Calculated properties

We ran rev-vdW-DF2 on a two-dimensional (2D) nanosheet of Ge2SSe (space group Pmc21, orthorhombic) (layer count 1) and found that its mean nearest-neighbour (NN) spacing is 2.468 Å, its distance between the outermost atomic planes is 2.503 Å, its cell length a is 3.830 Å and its b is 4.288 Å.
When the (111) surface of PdCd3 (space group Pm-3m) (7.2 Å film) is calculated with PBEsol, the mean nearest-neighbour (NN) spacing is 2.853 Å, the film thickness (nucleus to nucleus) is 5.097 Å and the smallest interatomic separation is 2.763 Å.
When a (10-10) slab of ZrN (zirconium nitride) (space group P63/mmc, hexagonal) (5.5-Å-thick slab) is calculated with PBEsol, the mean nearest-neighbour (NN) spacing is 2.188 Å, the film thickness (nucleus to nucleus) is 3.925 Å and the smallest interatomic separation is 2.166 Å.
When a (0001)-cut slab of FeCo2 (slab thickness ca. 12 Å, Miller indices {111} in the underlying cubic lattice, Pt substitution at the outermost Co positions) is calculated with PBE, the mean nearest-neighbour (NN) spacing is 2.495 Å, the distance between the outermost atomic planes is 10.72 Å and the distance from a substituent to the closest unsubstituted atom of the slab is 2.687 Å.